Calculations on a Ga$_\text{As}$ center in ZB gallium arsenide (charge -1, spin 1/2, about C3v symmetry, nucleus: As with 4 Ga at 2.45 to 2.46 Å, 4.1 Å from the atom with the most spin, mean of 3 alike) with DFT-HSE06 yield a ⁷⁵As NQCC of 15.5 MHz, an EFG asymmetry parameter η of 0.31, a net spin within the atom's Voronoi cell of 0.046 electrons, a s-projected spin magnetization within the atom's PAW sphere of 0.002 electrons, an atomic p spin population ρ$_{p}$ (PAW sphere) of 0.023 electrons and an integrated d spin density inside the atomic PAW sphere of 0.001 electrons.